Calculated properties

r²SCAN run on In2Al6As6BiSb (space group Cm), +4.5% shear strain between [100] and [010] finished: E(ε) − E(0) = 4.745 meV/atom, shearing stress = 1.291 GPa
rev-vdW-DF2 run on BiAs2Te3 (space group No. 164), +1.2% [1-100]/[0001] shear strain finished: E(ε) − E(0) = 0.516 meV/atom, shearing stress = 0.474 GPa
rigid-ion Morse (force field) run on Ruddlesden-Popper barium orthostannate, +2% [110] uniaxial strain, lateral dimensions fixed finished: E(ε) − E(0) = 3.815 meV/atom, applied uniaxial stress (σ > 0 for tension) = 3.643 GPa
PET-OMat-S (machine-learned potential) run on ZnCdS2 (space group No. 115), +1.6% (110) biaxial strain finished: E(ε) − E(0) = 2.374 meV/atom, ⟨σ∥⟩ (tension positive) = 1.036 GPa